[rev-vdW-DF2] WO3(001) (monoclinic, clean surface), ordered monolayer of the phosphonic acid C4H11O3P (R-PO(OH)2 → RPO3H* + H*, R = butyl, H* on a surface anion), coverage 1.84 molecules nm⁻², 1 per surface cell (remark: this kind of calculation missed its lab check; protons moved, so the layer isn't quite the equation's product): SAM thickness (uncoated surface's top atom to molecules' top atom, H atoms excluded) = 2.1 angstrom
[rev-vdW-DF2] bare Cu(111) surface, ordered monolayer of the carboxylic acid C7HF5O2 (R-COOH → RCOO* + ½ H2, R = pentafluorophenyl), coverage 2.6 molecules nm⁻², 1 per surface cell (remark: this kind of calculation missed its lab check): SAM thickness (uncoated surface's top atom to molecules' top atom, H atoms excluded) = 6.8 angstrom
[rev-vdW-DF2] clean TiN(100) surface, ordered monolayer of the carboxylic acid C13H10O2 (R-COOH → RCOO* + ½ H2, R = biphenyl-4-yl), coverage 4.48 molecules nm⁻², 2 per surface cell (remark: this kind of calculation missed its lab check): SAM thickness (uncoated surface's top atom to molecules' top atom, H atoms excluded) = 11.2 angstrom
[rev-vdW-DF2] β-Si3N4(0001) with 6.0 OH and 6.0 NH per nm², ordered monolayer of the silanetriol C12H12O3Si (O-H* + R-Si(OH)3 → O-Si(OH)2R* + H2O, R = biphenyl-4-yl), 2 molecules per nm², 1 per cell (remark: this kind of calculation missed its lab check; the silanes aren't cross-linked): SAM thickness (uncoated surface's top atom to molecules' top atom, H atoms excluded) = 6.1 angstrom